According to PBEsol on r²SCAN+rVV10 geometries, a free-standing (101) film of 6 cation layers cut from tetragonal (P42/nmc) HfO2 (indexed on a 3.6 × 3.6 × 5.2 Å cell, bare, doped with 1 Zr for Hf per 45 Å² cell, dopants in the outermost cation layer) (remark: the same calculation in r2SCAN+rVV10 missed its lab check; the doped film is only metastable; the doped film is only metastable with the dopants in the middle) has a segregation energy from the film's middle (negative if favorable) of -0.093 eV per Zr.